BaAl2C2 (P-3m1) by PET-OMAD-S (machine-learned potential) -> elastic constant C44 72.47 GPa, Poisson's ratio (Hill average) 0.204, longitudinal speed of sound in a polycrystal 6.596 km/s, transverse speed of sound in a polycrystal 4.022 km/s, elastic Debye temperature 534.8 K